DFT results

zinc-blende InP [F-43m, #216], pair made of P-site N and In-site Mg, charge -1, C3v symmetry by RPBE at r2SCAN's lattice -> Mg-N bond distance at the defect in the 64-site cell with one k-point 2.128 angstrom